First-principles data

[r2SCAN] EuPtIn4 in Cmcm: net spin moment = 0.0 μ_B/atom
[r2SCAN] Rh₂VO₆ in P321: mean atoms-in-molecules (AIM) charge on Rh = 1.62 e, mean atoms-in-molecules (AIM) charge on V = 2.31 e, mean atoms-in-molecules (AIM) charge on O = -0.92 e